SiH3SiH2 adsorbed on Rh(211) precovered with 5.6 Cl per nm², 1.07 nm² cell
functional: rev-vdW-DF2
remark: this method missed its lab check on clean surfaces; a bond is so stretched that an adsorbate may be little more than its pieces; an adsorbed state may be short-lived
formation energy (reference species: SiH4(g), H2(g)): -1.86 eV
shift in adsorption energy vs. the clean surface (positive if weaker): 0.78 eV